{"formula": "amorphous Ga-Zn oxide (Ga:Zn = 5:1)", "case": "O atom (bonded to 2 Ga and 1 Zn; 3.89 Å from the defect) at interstitial H (charge -1; as a hydroxyl; nearest metals Ga at 2.4 Å, Ga at 2.5 Å, Ga at 2.5 Å, Ga at 2.6 Å and Zn at 2.6 Å)", "xc": "HSE06 on r²SCAN geometries", "remark": "such values missed their lab check; a learned potential made the glass; metals trap two of the electrons; includes a lasting rearrangement of the glass", "quadrupole coupling C_Q of ¹⁷O [MHz]": 6.04}